Calculated properties

| Formula | Case | Theory | Remark | Result |
|---|---|---|---|---|
| model native oxide of Mo: a-MoO3, 4.1 OH nm⁻² | reaction O-H* + Ru(EtCp)2 → O-Ru(EtCp)* + EtCpH (Ru(EtCp)2 = bis(ethylcyclopentadienyl)ruthenium) at a full inhibitor layer of bis(dimethylamino)dimethylsilane (bound by SiMe2(NMe2)2 + H* → SiC4H12N* + C2H7N; 2.0 per nm²), 10 Pa gas pressure, 1.46 nm² cell | transition-state theory on HSE06-D3(BJ)//r2SCAN+rVV10 | not checked against measurements; a higher saddle may lie on the way; a spectator ligand has slipped on or left its metal; a structure isn't fully relaxed; no saddle was found; one patch of a glass that a learned potential made; the products lie above the transition state; with estimated vibrations | log10 of the net rate per site in s⁻¹ at 150 °C, ignoring competing reactions -30.0; log10 of the net rate per site in s⁻¹ at 250 °C, ignoring competing reactions -24.4; log10 of the net rate per site in s⁻¹ at 350 °C, ignoring competing reactions -20.6 |
| bare Mo(110) | reaction InCp → C5H4In* + H* (by C-H scission; InCp = (cyclopentadienyl)indium) at a full inhibitor layer of butanethiol (bound by BuSH → C4H9S* + ½ H2; 5.9 per nm²), less one molecule per cell,, 1.54 nm² cell, gas at 10 Pa | transition-state theory on rev-vdW-DF2//r2SCAN+rVV10 | not checked against measurements; assumes that the H is carried off; from a constrained structure, not a true saddle; the top may be a constrained point on the way into the layer; with estimated vibrations | log10 of the net rate per site in s⁻¹ at 150 °C, ignoring competing reactions -5.9; log10 of the net rate per site in s⁻¹ at 250 °C, ignoring competing reactions -4.8; log10 of the net rate per site in s⁻¹ at 350 °C, ignoring competing reactions -4.0 |
| clean (100)-oriented TiN surface | reaction TiI4 → TiI3* + I* at a full inhibitor layer of butanethiol (bound by BuSH → C4H9S* + ½ H2; 5.6 per nm²), less one molecule per cell,, 10 Pa gas pressure, 1.78 nm² cell | transition-state theory on r2SCAN+rVV10 | not checked against measurements; the inhibitors move aside, over an unknown barrier; the product can fall back, so it assumes a further step that takes 1 s; the reference layer relaxed to a lower form; with estimated vibrations | log10 of the net rate per site in s⁻¹ at 250 °C, ignoring competing reactions -14.4; log10 of the net rate per site in s⁻¹ at 400 °C, ignoring competing reactions -14.3; log10 of the net rate per site in s⁻¹ at 550 °C, ignoring competing reactions -14.1 |
| clean C54-TiSi2(001) | reaction Hf(MeCp)2Me(OMe) → C14H19HfO* + H* (by C-H scission; Hf(MeCp)2Me(OMe) = methoxo(methyl)bis(methylcyclopentadienyl)hafnium), 10 Pa gas pressure, 1.57 nm² cell | transition-state theory on optB88-vdW//r2SCAN+rVV10 | r2SCAN+rVV10 missed its lab check on sticking probabilities; a lower, reacted state exists; assumes that the H is carried off; the saddle may be that of another motion; the slab has a lower form; with estimated vibrations | log10 of the net rate per site in s⁻¹ at 150 °C, ignoring competing reactions 4.1; log10 of the net rate per site in s⁻¹ at 250 °C, ignoring competing reactions 4.1; log10 of the net rate per site in s⁻¹ at 350 °C, ignoring competing reactions 4.0; log10 of the net rate per site in s⁻¹ at 450 °C, ignoring competing reactions 4.0 |
| non-crystalline HfO2 with 6.7 surface OH groups per square nanometer | reaction [C3H4F3S]* + HfCl4 → Cl* + [C3H4F3S]HfCl3 at a full inhibitor layer of CF3C2H4SH (bound by CF3C2H4SH + OH* → C3H4SF3* + H2O; 3.3 per nm²), 10 Pa gas pressure, 1.19 nm² cell | transition-state theory on rev-vdW-DF2//r2SCAN+rVV10 | not checked against measurements; from a constrained structure, not a true saddle; in the adsorbed product the ligand only bridges to the surface; one patch of a glass that a learned potential made; the constraint may raise the top; the products lie above the transition state; the separated products may be too high; with estimated vibrations | log10 of the net rate per site in s⁻¹ at 150 °C, ignoring competing reactions 1.1; log10 of the net rate per site in s⁻¹ at 250 °C, ignoring competing reactions 0.6; log10 of the net rate per site in s⁻¹ at 350 °C, ignoring competing reactions 0.3 |
| clean amorphous Al2O3 | reaction [C6H6N]* + HfCl4 → Cl* + [C6H6N]HfCl3 at a full inhibitor layer of aniline (bound by aniline → C6H6N* + H*; 2.7 per nm²), less one molecule per cell,, 10 Pa gas pressure, 1.11 nm² cell | transition-state theory on optB88-vdW//r2SCAN+rVV10 | not checked against measurements; from a constrained structure, not a true saddle; one patch of a glass that a learned potential made; the products lie above the transition state; with estimated vibrations | log10 of the net rate per site in s⁻¹ at 150 °C, ignoring competing reactions -7.3; log10 of the net rate per site in s⁻¹ at 250 °C, ignoring competing reactions -3.2; log10 of the net rate per site in s⁻¹ at 350 °C, ignoring competing reactions -0.7 |
| clean ruthenium (0001) surface | reaction [C6H17N2Si]* + Ru(cymene)(chd) → [C6H17N2Si]Ru(cymene)* + chd (Ru(cymene)(chd) = (1,3-cyclohexadiene)(p-cymene)ruthenium) at a full inhibitor layer of bis(dimethylamino)dimethylsilane (bound by SiMe2(NMe2)2 → SiC6H17N2* + ½ H2; 1.9 per nm²), 10 Pa gas pressure, 1.57 nm² cell | transition-state theory on r2SCAN+rVV10 | not checked against measurements; no saddle was found; the products lie above the transition state; with estimated vibrations | log10 of the net rate per site in s⁻¹ at 150 °C, ignoring competing reactions -30.1; log10 of the net rate per site in s⁻¹ at 250 °C, ignoring competing reactions -24.0; log10 of the net rate per site in s⁻¹ at 350 °C, ignoring competing reactions -19.9 |
| bare W(110) | reaction Ta(NMe2)5 → Ta(NMe2)4* + NMe2* (Ta(NMe2)5 = pentakis(dimethylamido)tantalum) at a full inhibitor layer of aniline (bound by aniline → C6H6N* + ½ H2; 2.7 per nm²), less one molecule per cell,, 1.48 nm² cell, gas at 10 Pa | transition-state theory on rev-vdW-DF2//r2SCAN+rVV10 | not checked against measurements; a product has no bond to the surface, and might desorb; the product can fall back, so it assumes a further step that takes 1 s; with estimated vibrations | log10 of the net rate per site in s⁻¹ at 150 °C, ignoring competing reactions -17.6; log10 of the net rate per site in s⁻¹ at 250 °C, ignoring competing reactions -16.8; log10 of the net rate per site in s⁻¹ at 350 °C, ignoring competing reactions -17.0 |